- β-Ga2O3, Mn-on-Ga substitution (MnGa), Ga_oct site, q = +1, 3 unpaired electrons: r²SCAN distance from Mn to O (the 2 nearest O) 1.88 Å, stretching force constant between Mn and O (the 2 nearest O) 7.9 eV/Å², distance from Mn to O (the 3rd nearest O) 1.89 Å, stretching force constant between Mn and O (the 3rd nearest O) 7.2 eV/Å², distance from Mn to O (the 4th nearest O) 1.94 Å, stretching force constant between Mn and O (the 4th nearest O) 5.2 eV/Å²